Within DFT-HSE06, the tetragonal MoNb$_{8}$ (110) surface (I4/mmm) (13.8 Å slab) is found to have an average DOS within approximately ±0.2 eV of the Fermi level of 0.997 states/eV per atom.
orthorhombic B$_{4}$Nb$_{3}$ (Immm) was studied in DFT-HSE06, where its average DOS within approximately ±0.2 eV of the Fermi level equals 0.253 states/eV per atom.
the orthorhombic BaCuSbSn (100) surface (Cmcm) (11.8 Å slab) was studied in r2SCAN+rVV10 (remark: doubtful: it includes the strain energy of another functional's geometry), where its surface energy γ equals 0.87 J/m².
A neutral P monovacancy in trigonal BaCa$_{2}$P$_{2}$ (P$\bar{3}$m1) (45 atoms per supercell) was studied in DFT-r2SCAN, where its average outward breathing displacement of the defect's nearest neighbours equals 0.024 Å and its largest displacement of a host atom equals 0.218 Å.
the tetragonal CuRh$_{3}$Sc$_{4}$ (110) surface (P4/mmm) (4.5 Å slab) was studied in DFT-PBEsol, where its surface energy γ equals 1.53 J/m².
Within DFT-r2SCAN, cubic GeMg$_{4}$O$_{8}$Sn (F$\bar{4}$3m) is found to have an orientationally averaged effective hole mass (harmonic average) of 0.907 m_e, a shear modulus (VRH average) of 86.17 GPa, an E$_{Hill}$ of 220.5 GPa, an alloy formation enthalpy from the Fd$\bar{3}$m parent compounds Mg$_{2}$GeO$_{4}$ and Mg$_{2}$SnO$_{4}$ of 12.66 meV per atom, a Poisson's ratio (Voigt–Reuss–Hill average) of 0.280 and a longitudinal wave speed c$_{L}$ in a polycrystal of 7.790 km s⁻¹.
Within rVV10, a sheet of trigonal PtSe$_{6}$SnTi (P312) (2-layer stack) is found to have a cleavage energy E$_{cl}$ of 0.37 J/m².
Within DFT-r2SCAN, the monoclinic GeNiRuSi (100) surface (P2$_{1}$) (9.3 Å slab) is found to have a work function of 4.37 eV.
A substitutional Cu impurity at the Al site in D019 trititanium aluminide (substitution level 1/12) was studied in DFT-r2SCAN (remark: doubtful: the cells may be in different spin or electronic states, so their differences needn't come from the stated change), where its substitutional energy equals 1.34 eV.
Within vdW-DF3-opt1, the L12 Rh$_{3}$Ta (111) surface (Pm$\bar{3}$m) (13.3 Å slab) is found to have an average DOS within approximately ±0.2 eV of the Fermi level of 0.808 states/eV per atom.
LuGaB2O6 (R-3) was studied in DFT-HSE06, where its calculated maximum bandgap in the neighbourhood of the Fermi energy equals 6.830 eV and its calculated electronic gap between occupied and empty levels equals 6.830 eV.
Within HISS, the trigonal BiBr$_{6}$CsSr (11$\bar{2}$0) surface (P312) (3.8 Å slab) is found to have an ionisation energy of 7.54 eV.